Calculated properties

formula & space group & system & theory & result \\
\hline
(112)-oriented tetragonal CoMnN$_2$ surface & #122 & slab: large & learned potential, on a structure that it relaxed and DFT didn't & adsorption energy of H by a learned potential, on a structure that it relaxed and DFT didn't -0.94 eV; adsorption energy of S by a learned potential, on a structure that it relaxed and DFT didn't -1.15 eV; adsorption energy of H less that of S by a learned potential, on a structure that it relaxed and DFT didn't 0.21 eV \\
(001)-oriented tetragonal HfZr$_2$Ru$_2$Pd$_2$ surface & #139 & slab: large & learned potential, on a structure that it relaxed and DFT didn't & adsorption energy of H by a learned potential, on a structure that it relaxed and DFT didn't -0.29 eV; adsorption energy of OH by a learned potential, on a structure that it relaxed and DFT didn't -0.56 eV; adsorption energy of H less that of OH by a learned potential, on a structure that it relaxed and DFT didn't 0.27 eV \\
(110)-oriented monoclinic OsPd$_{11}$Au$_4$Sn$_{16}$ surface & #12 & - & learned potential, on a structure that it relaxed and DFT didn't & adsorption energy of H by a learned potential, on a structure that it relaxed and DFT didn't -0.33 eV; adsorption energy of S by a learned potential, on a structure that it relaxed and DFT didn't -0.75 eV; adsorption energy of H less that of S by a learned potential, on a structure that it relaxed and DFT didn't 0.42 eV \\
(010)-oriented orthorhombic Zr$_2$TiGe$_6$ surface & #63 & slab: large & learned potential, on a structure that it relaxed and DFT didn't & adsorption energy of H by a learned potential, on a structure that it relaxed and DFT didn't 0.11 eV; adsorption energy of OH by a learned potential, on a structure that it relaxed and DFT didn't -0.17 eV; adsorption energy of H less that of OH by a learned potential, on a structure that it relaxed and DFT didn't 0.28 eV \\
(111)-oriented cubic Fe$_3$Se$_4$ surface & #227 & slab: large & learned potential, on a structure that it relaxed and DFT didn't & adsorption energy of H by a learned potential, on a structure that it relaxed and DFT didn't -0.30 eV \\
(001)-oriented orthorhombic LuZrN$_2$ surface & #51 & slab: large & learned potential, on a structure that it relaxed and DFT didn't & adsorption energy of H by a learned potential, on a structure that it relaxed and DFT didn't 0.22 eV \\
(0001)-oriented hexagonal Re$_4$CN surface & #187 & - & learned potential, on a structure that it relaxed and DFT didn't & adsorption energy of H by a learned potential, on a structure that it relaxed and DFT didn't -0.81 eV; adsorption energy of N by a learned potential, on a structure that it relaxed and DFT didn't 0.08 eV; adsorption energy of H less that of N by a learned potential, on a structure that it relaxed and DFT didn't -0.90 eV \\
(221)-oriented monoclinic Pr$_2$CuGe$_6$ surface & #12 & - & learned potential, on a structure that it relaxed and DFT didn't & adsorption energy of H by a learned potential, on a structure that it relaxed and DFT didn't -0.28 eV; adsorption energy of S by a learned potential, on a structure that it relaxed and DFT didn't -2.05 eV; adsorption energy of H less that of S by a learned potential, on a structure that it relaxed and DFT didn't 1.76 eV \\
(001)-oriented tetragonal Pd$_8$Zr$_{33}$N$_{30}$ surface & #139 & - & learned potential, on a structure that it relaxed and DFT didn't & adsorption energy of H by a learned potential, on a structure that it relaxed and DFT didn't -0.28 eV; adsorption energy of OH by a learned potential, on a structure that it relaxed and DFT didn't -1.76 eV; adsorption energy of H less that of OH by a learned potential, on a structure that it relaxed and DFT didn't 1.48 eV \\
VFe5CoPd & P4/mmm & (001) surface, slab: large & learned potential, on a structure that it relaxed and DFT didn't & adsorption energy of H by a learned potential, on a structure that it relaxed and DFT didn't -0.48 eV; adsorption energy of N by a learned potential, on a structure that it relaxed and DFT didn't -1.74 eV; adsorption energy of H less that of N by a learned potential, on a structure that it relaxed and DFT didn't 1.26 eV \\
(30-2)-oriented monoclinic Co$_2$IrGe$_3$As$_3$ surface & #7 & slab: large & learned potential, on a structure that it relaxed and DFT didn't & adsorption energy of H by a learned potential, on a structure that it relaxed and DFT didn't -0.53 eV; adsorption energy of S by a learned potential, on a structure that it relaxed and DFT didn't -0.90 eV; adsorption energy of H less that of S by a learned potential, on a structure that it relaxed and DFT didn't 0.37 eV \\
(0001)-oriented rhombohedral Zr$_3$Ge$_2$N$_2$ surface & #166 & - & learned potential, on a structure that it relaxed and DFT didn't & adsorption energy of H by a learned potential, on a structure that it relaxed and DFT didn't -0.54 eV \\
(210)-oriented orthorhombic TaIrSi surface & #62 & - & learned potential, on a structure that it relaxed and DFT didn't & adsorption energy of H by a learned potential, on a structure that it relaxed and DFT didn't -0.67 eV \\
(001)-oriented tetragonal TaWAu surface & #129 & - & learned potential, on a structure that it relaxed and DFT didn't & adsorption energy of H by a learned potential, on a structure that it relaxed and DFT didn't -0.14 eV \\